DFT results

## SiCl2F2/TaSi2(10-12) (Si-terminated)
optB88-vdW//rev-vdW-DF2 results
remark: the same calculation in rev-vdW-DF2 missed its lab check on binding energies
harmonic Gibbs free energy of adsorption at 10 Pa and 200 °C: 0.78 eV
harmonic Gibbs free energy of adsorption at 10 Pa and 300 °C: 1.01 eV
harmonic Gibbs free energy of adsorption at 10 Pa and 400 °C: 1.24 eV

## amorphous InGaZnO4, Ga atom (bonded to 5 O; 3.95 Å from the defect) at an O vacancy (charge +2; the missing O was bonded to 1 Ga and 2 Zn; nearest metals Zn at 2.2 Å, Ga at 2.5 Å, Zn at 2.8 Å, Ga at 3.1 Å and Ga at 3.5 Å)
HSE06 on r2SCAN geometries results
remark: such values missed their lab check; a learned potential made the glass
⁷¹Ga C_Q: 25.1 MHz

## the reaction SiCl2F2* → SiClF2* + Cl* on Si-terminated CoSi2(111)
RPBE//rev-vdW-DF2 results
remark: not checked against measurements
reaction energy with each species adsorbed separately: -0.36 eV

## SiI(ads) + H(ads) → HI(ads) + Si(ads) on Ni/Si-terminated NiSi(111)
r2SCAN+rVV10//rev-vdW-DF2 results
remark: not checked against measurements
reaction energy with each species adsorbed separately: 1.73 eV

## a-SiO2 with a low mass density, one Cl2 molecule, at one cell's lowest site, centred 3.65 Å from the nearest atom of the undisturbed glass, closest contact Cl to O 2.79 Å
rev-vdW-DF2 on r2SCAN+rVV10 geometries results
remark: not checked against measurements; the glass is a bond-switching model
incorporation energy E_inc (free-gas reference, negative means bound): -0.55 eV

## electron attachment to an isolated La(NH2)3 molecule with dissociation into neutral La(NH2)2 and the NH2⁻ anion
r2SCAN-D4//ωB97X-D3(BJ) results
remark: not checked against measurements
thermodynamic threshold energy at 0 K: 3.31 eV

## wurtzite Al0.75Sc0.25N with Hf on 6.25% of the cation sites and compensating vacancies on 2.08% of the cation sites, stress-free, one quasi-random Al32Sc12Hf3N48 cell
r2SCAN+rVV10 results
average Born effective charge of N perpendicular to the c axis: -2.74 e
mean Z*_zz of N (z ∥ c): -2.97 e

## zinc-blende GaAs [F-43m], Bi on Ga's site, neutral, 1e20 defects/cm³
PBEsol (partly with r2SCAN force constants) + T-matrix and Boltzmann transport results
remark: the same calculation in r2SCAN missed its lab check; from a small supercell, whose images affect the defect strongly
mode-averaged phonon-defect scattering rate at ν = 0.5 THz: 0.32 ns⁻¹
mode-averaged phonon-defect scattering rate at ν = 1 THz: 52 ns⁻¹
mode-averaged phonon-defect scattering rate at ν = 1.5 THz: 56 ns⁻¹
mode-averaged phonon-defect scattering rate at ν = 2 THz: 63 ns⁻¹
mode-averaged phonon-defect scattering rate at ν = 3 THz: 49 ns⁻¹
mode-averaged phonon-defect scattering rate at ν = 4 THz: 19 ns⁻¹

## Si(100)-(2×1), with one F on each dimer atom, etch step (*Si)SiF3 + Cl2(g) → *SiCl + SiClF3(g) (Cl2 breaking the last Si-Si back bond; once the site has reacted with 2 F2), 1.18 nm² cell
r2SCAN+rVV10 results
remark: may include the relief of strain in an etched pit
length of the new silicon–chlorine bond in the reaction product: 2.09 Å

## Ta at the coincidence interface of Mo(110) with N-terminated TiN(111), one solute atom per 0.98 nm², matched at 14:13 surface cells, rotated by 0.8°, TiN strained by 0.2% and -2.7%
r²SCAN results
remark: not checked against measurements; an idealized interface, with no sites tried inside the TiN; the fracture surfaces are metastable
ΔE_seg^s, bulk Mo substitutional site → Mo fracture surface (negative if segregation is favored): -0.06 eV

## second transition state in the aqueous cleavage of the Si-N bond of Si(NHSiH3)2(OH)-NHSiH3 (a cluster model of silicon nitride) by HF with HCl, 3 further explicit waters, etchant at 1 mol/L, its parts already together, associative path; at this point: H transfer
B3LYP-D4/C-PCM results
Si–N distance to the leaving group: 1.801 Å
absolute value of the imaginary frequency: 866 cm^-1

## pre-reaction complex of the gas-phase oxidative addition Ru(C6H6) + CH3CH2I → Ru(C2H5)(C6H6)I, triplet
ωB97X-D3(BJ) results
C–I separation for the bond that undergoes scission in the reaction: 2.14 Å
Mayer bond index of the C-I bond that the reaction cleaves: 0.98
Ru–C separation for the bond created by the reaction: 3.81 Å
MBO of the Ru–C bond that forms in the reaction: 0.03
Ru–I separation for the bond created by the reaction: 2.62 Å
MBO of the Ru–I bond that forms in the reaction: 0.60

## cubic Laves phase Al2Ca
TASK results
remark: not checked against measurements
Sharvin conductance per unit area through the (001) plane: 0.623 ×10¹⁵ S/m²
Sharvin conductance per unit area through the (110) plane: 0.610 ×10¹⁵ S/m²
Sharvin conductance per unit area through the (111) plane: 0.572 ×10¹⁵ S/m²
⟨G/A⟩ in the ballistic limit, averaged over all plane normals: 0.611 ×10¹⁵ S/m²

## HfZrO4 [Pc], N on O's site, polar orthorhombic phase, Hf and Zr in alternate (001) planes, charge +2, spin 1/2, on the O site with 2 Hf and 1 Zr at a mean 2.11 Å, about C1 symmetry, nucleus: O with 2 Zr at 2.05 to 2.16 Å and 1 Hf at 2.10 Å, 2.57 Å from the atom with the most spin
PBEsol on HSE06 geometries results
¹⁷O isotropic hyperfine coupling constant: -8.52 MHz
anisotropic part b of the ¹⁷O hyperfine interaction (A∥ = a_iso + 2b): -7.23 MHz
eQV_zz/h at the ¹⁷O nucleus: 1.41 MHz
integrated spin magnetization in the atom's Voronoi volume: 0.046 electrons

## amorphous HfF4, reaction Hf* + 4 F* + Si(CH3)3(OCH3)(g) → Hf vacancy + HfF3(OCH3)(g) + SiF(CH3)3(g) at a top Hf atom (originally bonded to 6 F), 1.39 nm² cell
HSE06-D3(BJ)//r2SCAN+rVV10 results
remark: r2SCAN+rVV10 missed its lab check on which materials etch; one site of one small amorphous model
overall reaction energy, normalized per atom removed: 2.53 eV

## hydroxylated monoclinic ZrO2(-111) with 4.5 bridging OH nm⁻², reaction O-H* + Ru(tmm)(CO)3 → O-Ru(CO)3(tmm·H)* (Ru(tmm)(CO)3 = tricarbonyl(trimethylenemethane)ruthenium) at a full inhibitor layer of butanethiol (bound by BuSH + OH* → C4H9S* + H2O; 3.0 per nm²), 1.33 nm² cell, gas at 10 Pa
transition-state theory on optB88-vdW//r2SCAN+rVV10 results
remark: not checked against measurements; other bonds change too; the product can fall back, so it assumes a further step that takes 1 s; with estimated vibrations
common logarithm of the net per-site reaction rate in s⁻¹ at 150 °C, competition from other reactions ignored: -11.4
common logarithm of the net per-site reaction rate in s⁻¹ at 250 °C, competition from other reactions ignored: -11.8
common logarithm of the net per-site reaction rate in s⁻¹ at 350 °C, competition from other reactions ignored: -12.1